Formula & Space group & Case & Method & Remark & Result \\
\hline
thermal atomic layer deposition of Co on Co(0001) using cyclopentadienylcobalt dicarbonyl followed by CH3CH(CH3)OH & - & doses: 10 Pa for 2 s then 100 Pa for 10 s, with 5 s purges & a mean-field microkinetic model on optB88-vdW//rev-vdW-DF2 (worse than guessing on published processes) & this model missed its lab check; the model has no sink for the precursor's carbon, so any that stays limits growth; saturation is unsure, as dense layers rebuild the surface; no growth of Co, with solid C favoured; that may be false, as this functional puts deposition too far uphill & net Co atom uptake per ALD cycle at 100 °C 0.00 atoms/nm²; net Co atom uptake per ALD cycle at 200 °C 0.00 atoms/nm²; net Co atom uptake per ALD cycle at 300 °C 0.00 atoms/nm²; net Co atom uptake per ALD cycle at 400 °C 0.00 atoms/nm² \\
zinc-blende GaSb & F-43m & v_{Sb}-Ga_{Sb} pair, most stable geometry for each charge state & DFT (r2SCAN) & not checked against measurements & lowest principal value of the defect elastic dipole, q = -1, Fermi energy at the valence-band maximum (expansion positive) -15.3 eV; middle eigenvalue of the elastic dipole tensor, charge state -1, E_F at the valence band maximum (positive for lattice expansion) -5.7 eV; largest principal value of the elastic dipole tensor in charge state -1 with the Fermi level at the VBM (positive for lattice expansion) -3.8 eV \\
Si(100)-2×1 with the dangling bond of every dimer atom saturated by one F & - & etch step (*Si)2(*SiF)SiF + Cl2(g) → (*Si)2SiClF + *SiClF (Cl2 breaking the Si-Si dimer bond), supercell cross-section 1.18 nm² & rev-vdW-DF2//r2SCAN+rVV10 & r2SCAN+rVV10 missed its lab check on barriers; a lower path may exist; for an etchant aimed at that atom, though a free one may go elsewhere; the molecule's second half may instead land elsewhere or escape & E_a,rev 3.47 eV \\
N on Si's site near the interface of SiO2 on Si0.75Ge0.25(001) strained to Si & - & 2.4 Å into the Si0.75Ge0.25 from interface 1 & HISS & one site in one model; shallow levels aren't counted; includes a wider rearrangement of the stack & q(E_F = E_VBM), Si0.75Ge0.25 1 e; q(E_F = E_CBM), Si0.75Ge0.25 -1 e \\